* Fe5Ge in P-3m1: DFT (r2SCAN) (remark: doubtful) compression modulus 166 GPa
* MgNiSc in P31m, Co incorporated on the Ni sublattice (Co_Ni) (9-fold site), 1 in 9: HSE12 near-Fermi-level density of states (DOS, window half-width ≈ 0.4 eV) 0.531 states/eV per atom
* AlHg₂KS₄ (1 0 0) surface in I222, 12.8 Å film: DFT (PBEsol) surface energy per unit area 0.46 J/m²
* NiSiZr in P6₃mc: DFT (PBEsol) softest optical mode frequency at q = 0 (negative if unstable) 155.1 cm⁻¹
* BHfRh₃ in Pm3̄m: PBE0+SOC calculated largest Eg near the Fermi energy 0.678 eV, calculated E_gap (HOMO-LUMO) 0.678 eV
* Ag₆GeO₈S in I4₁/amd, W incorporated on the Ag sublattice (W_Ag) (5-fold site), 1 in 12: EV93 (remark: doubtful: the moment doesn't fit the electron count, so bands are partly filled on this k-mesh) calculated E_gap (HOMO-LUMO) 0.000 eV
* GaO₄Ta in Pbcn: hybrid DFT (HSE06) atomic volume 10.5 A^3/atom
* MgCd4Te5 in R3m: SG4 orientationally averaged effective hole mass (harmonic average) 0.197 m_0
* N₄YZr₄ (0 0 1) surface in I4/m, 4.5 Å film: DFT (r2SCAN) mean NN distance 2.240 Å, geometric slab thickness excluding atomic radii 2.577 Å, shortest interatomic distance d_min 2.216 Å
* Co5Al in P-62m, neutral Co vacancy (next to 3 Al and 9 Co), 36-atom cell: DFT (r2SCAN) (remark: doubtful) total spin moment per cell 47.94 μ_B
* ScSiTi, (001) surface slab, about 7 Å thick (on the ordered crystal's own axes): hybrid DFT (HSE06) calculated E_gap 0.00 eV
* BeGe₂N₄Zn in I4̄, Pb incorporated on the Ge sublattice (Pb_Ge) (site 2 of 2), 1 in 10: r2SCAN+rVV10 substitutional energy 3.20 eV
* Cl₃Co in P3̄1m, free-standing 2D crystal, 2 layers: hybrid DFT (HSE06) calculated minimum direct band gap 3.474 eV
* Ba2Pd4AuSb3 in P-4m2, neutral Pd vacancy (site 2 of 3), 30-atom cell, from the pure elements: PET-MAD-S 1.6 (machine-learned potential) defect formation energy 1.08 eV
* MgI2 in R-3m, sheet, 3 layers: rVV10 electron affinity χ 3.11 eV
* C₂Cu₂LuY in Fmmm: DFT (r2SCAN) average nearest-neighbor distance around Lu (CN = 4) 2.467 Å